Computed values

SG4 gives a neutral Ga-on-Rh antisite in GaRhY (Pnma) (supercell size: 24 atoms, reference: pure elements) (remark: doubtful: it includes the strain energy of another functional's geometry) a ΔE_f of 0.4 eV.

HSE06 hybrid DFT gives Ru₃Mo (Cmcm) a calculated E_g of 0.0 eV.

r2SCAN+SOC predicts that the neutral Au self-interstitial in Sn₈InCuAu₆ (P-3m1) (48-atom simulation cell) has an electronic density of states near the Fermi level (within about 0.4 eV) of 0.341 states/eV per atom.

HSE06 hybrid DFT gives an InAg₂Au₃(11-20) slab (P-6m2) (film thickness 7.4 Å) an electronic density of states near the Fermi level (within about 0.2 eV) of 0.280 states/eV per atom.

optB88-vdW gives the (100) surface of La2Ni2Ga (Cmmm) (3.9 Å film) an electronic density of states near the Fermi level (within about 0.2 eV) of 0.760 states/eV per atom.

HSE06 hybrid DFT gives Al₂GaV₅ (I4/mmm) (remark: doubtful: it includes the strain energy of another functional's geometry) a formation energy from the elements of -0.3 eV atom⁻¹.

r2SCAN meta-GGA gives WLiRbO₄ (I-4) a V/N of 19 Å³/atom.

r2SCAN meta-GGA predicts that Zr substituting for Hf in HfCuSn (P4/nmm) (1 in 8) has an electronic density of states near the Fermi level (within about 0.4 eV) of 0.395 states/eV per atom.

HSE06 hybrid DFT gives an AlSc₂Y₃N₆(010) slab (C2/m) (film thickness 4.9 Å) a calculated E_g of 0.5 eV.

WC gives a neutral Au vacancy in PdAuBi6 (R-3) (32-atom cell, from the pure elements) (remark: doubtful: it includes the strain energy of another functional's geometry) a ΔE_f of 0.8 eV.

PET-OMat-S (machine-learned potential) gives Au₆Pd₂Cr (C2/m) (remark: not the ground state) a formation energy from the elements of -0.1 eV atom⁻¹.

DFT (PBEsol) predicts that a (100) film of Ni₂Hf₂Mg (~7 Å thick, indexed on the ordered crystal's axes, outermost Hf replaced by Sc) has an electronic density of states near the Fermi level (within about 0.2 eV) of 0.803 states/eV per atom.